fluorine-assisted abstraction CH₃CH₂OH* + F* → CH₃CH₂O* + HF* on Ru(0001) precovered with 11.8 F per nm², periodic surface cell of 1.02 square nanometres by rev-vdW-DF2 (remark: this method missed its lab check on clean surfaces' barriers; it binds differently on the clean surface) -> transition-state energy relative to that on the clean surface, both referenced to the gas phase 1.31 eV
Rh(hfac)(CO)₂(ads) → Rh(CF₃C(O)CC(CF₃)O)(CO)₂(ads) + H(ads) on Rh(211) bearing 11.2 B atoms per square nanometre, 1.78 nm² cell, hfac: hexafluoroacetylacetonate by RPBE//rev-vdW-DF2 (remark: the surface itself rearranges; it binds differently on the clean surface) -> transition-state energy relative to that on the clean surface, both referenced to the gas phase 0.73 eV
dissociation of SiCl₄* into SiCl₃* and Cl* on the Si-terminated Mo₃Si(110) surface precovered with 8.9 Si atoms/nm², periodic surface cell of 1.35 square nanometres by RPBE//rev-vdW-DF2 (remark: the clean surface's value is doubtful; it binds differently on the clean surface) -> transition-state energy relative to that on the clean surface, both referenced to the gas phase 0.76 eV
the reaction Ir(hfac)(CO)2* → Ir(CO)2* + hfac* on Ir(111) precovered with 11.2 Al per nm², 1.61 nm² cell, hfac: hexafluoroacetylacetonate by rev-vdW-DF2 (remark: this method missed its lab check on clean surfaces' barriers; the surface itself rearranges; the search may have missed a lower arrangement of the layer; the saddle is mainly another motion than the bond's breaking; it binds differently on the clean surface; the clean surface's value is doubtful; further bonds break past the saddle) -> transition-state energy relative to that on the clean surface, both referenced to the gas phase -3.54 eV
Al(C₂H₅)₃* → Al(C₂H₅)₂* + C₂H₅* step on a mixed Al/Ni-terminated NiAl(110) slab carrying 1.2 co-adsorbed acac per nm², 1.64 nm² cell, acac: acetylacetonate by RPBE//rev-vdW-DF2 (remark: the clean surface's cell may differ in width) -> transition-state energy relative to that on the clean surface, both referenced to the gas phase 0.38 eV
reaction Ni(tmeda)Cl2* → Ni(CH3N(CH2)CH2CH2N(CH3)CH3)Cl2* + H* on Ni/Si-terminated NiSi(111) precovered with 7.8 Ni per nm², 1.54 nm² cell, tmeda: tetramethylethylenediamine by RPBE//rev-vdW-DF2 (remark: may be bound too weakly, as this method favours another spin; the clean surface's value is doubtful; it binds differently on the clean surface) -> transition-state energy relative to that on the clean surface, both referenced to the gas phase -1.15 eV
the reaction Si2Cl6* → 2 SiCl3* on Si-terminated tetragonal MoSi2(112) precovered with 6.5 Cl per nm², 1.24 nm² cell by RPBE//rev-vdW-DF2 (remark: the surface itself rearranges; the layer rearranges into a higher form than its reference, and a lower one may exist; may include a further rebuilding of the surface; a lower path, on which other bonds change too, may exist; the clean surface's value is doubtful) -> transition-state energy relative to that on the clean surface, both referenced to the gas phase 4.53 eV
the reaction H2* → 2 H* on Mo(110) precovered with 1.7 acac per nm², 1.75 nm² cell, acac: acetylacetonate by r2SCAN+rVV10//rev-vdW-DF2 (remark: the same calculation in rev-vdW-DF2 missed its lab check on clean surfaces' barriers; the search may have missed a lower arrangement of the layer; the clean surface's cell may differ in width) -> transition-state energy relative to that on the clean surface, both referenced to the gas phase 0.04 eV